First-principles data

HSE06 gives the (110) face of Al4CN2O (I-42m) (terminated by Al2CO over Al2N2, from the bulk band edges) an electron affinity of 3.3 eV.
r2SCAN gives the (110) face of kesterite Cu2MgSe4Sn (terminated by Se over CuMg, from the bulk band edges) an electron affinity of 5.2 eV.
Measurements on O2Si (amorphous) find an electron affinity of 0.9 eV (300 K, approximate). HSE06 predicts that the (01-11) face of α-quartz O2Si (P3_221) (terminated by O over Si, from the bulk band edges) has an electron affinity of 1.4 eV.
Experimentally, CSi (phase not stated) has an electron affinity of 4 eV. HSE06 predicts that the (01-12) face of 21R-CSi (terminated by Si over C, Si, C and Si, from the bulk band edges) has an electron affinity of 3.7 eV.
r²SCAN+rVV10 predicts that the (110) face of Cl6Cs2Ta (Fm-3m) (terminated by 2 Cl over Cs2TaCl2, from the bulk band edges) has an electron affinity of 4.0 eV.
r2SCAN gives the (10-1) face of double perovskite HoO6RuSr2 (terminated by O over O and O, from the bulk band edges) (remark: 4f levels left out) an electron affinity of 4.3 eV.
r2SCAN predicts that the (001) face of GeO5Y2 (C2/c) (terminated by Y over O, from the bulk band edges) has an electron affinity of 1.3 eV.
r2SCAN gives the (001) face of O8TaTi3 (P2) (terminated by 2 O over Ta, from the bulk band edges) an electron affinity of 4.0 eV.
r²SCAN+rVV10 gives the (001) face of AgAs2In3S2 (P-4m2) (terminated by half a plane of Ag over S, from the bulk band edges) an electron affinity of 5.2 eV.
HSE06 gives the (001) surface of CdZnS2 (P-4m2) (ending in half a plane of Zn over S, from the bulk band edges) an electron affinity of 3.8 eV.
HSE06 predicts that the (021) face of monoclinic As2Se3 (terminated by half a plane of Se over 2 As (out of As3Se2), Se (out of AsSe), AsSe (out of As2Se), Se, Se, As, half a plane of Se and 2 Se, from the bulk band edges) has an electron affinity of 3.6 eV.
HSE06 predicts that the (010) face of AlCa3N3 (P2_1/c) (terminated by 2 Ca over Ca, from the bulk band edges) has an electron affinity of -0.2 eV.
HSE06 gives the (100) face of CuGaSe4Si (I-4) (terminated by half a plane of Se over CuGaSi, from the bulk band edges) an electron affinity of 4.0 eV.
HSE06 predicts that the (101) surface of Cu2InAlS4 (I-4) (ending in Cu over S and Cu, from the bulk band edges) has an electron affinity of 4.0 eV.
r²SCAN+rVV10 predicts that the (10-1) face of BiIn3S6 (P2_1/m) (terminated by S over S and In, from the bulk band edges) has an electron affinity of 4.9 eV.
r2SCAN gives the (121) face of Ba2GaO5Sc (Imma) (terminated by O over 2 Ba, from the bulk band edges) an electron affinity of 0.8 eV.